Computed values

Formula, System, Functional, Breaking C-O bond distance at the TS [Å], TS imaginary mode frequency with a frozen slab (absolute value) [1/cm], net atomic Bader charges summed over the adsorbate in the transition state [e], ΔE_ZPE‡ for the forward reaction [eV]
the reaction HCHO* → CH2* + O* on Ru(0001) precovered with 3.1 Me-amd per nm², "1.59 nm² cell, Me-amd: N,N'-dimethylacetamidinate", rev-vdW-DF2, 1.96, 463, -0.98, -0.01